Sn2Hf [P6222], r²SCAN geometry by LAK → resistivity–mean free path product for transport along a, constant-λ approximation 15.0 ×10⁻¹⁶ Ω m², c-axis ρ₀λ figure of merit in the constant-mean-free-path approximation 19.3 ×10⁻¹⁶ Ω m², resistivity × mean free path (constant MFP, based on direction-averaged conductivity) 16.2 ×10⁻¹⁶ Ω m²
the gas-phase dissociative electron attachment e⁻ + GeEtCl → GeCl + C2H5⁻ by PBE0-D3(BJ)//ωB97X-D3(BJ) (remark: not checked against measurements) → thermochemical threshold at 0 K 2.86 eV